Calculated properties

La interstitial in a-Ta₄N₅ (relaxed from the largest voids, mean over sites) was studied in PBEsol on r2SCAN geometries (remark: not checked against measurements; a learned potential made the glass; the glass settled further at some sites), where its solution energy relative to bulk La equals -1.48 eV.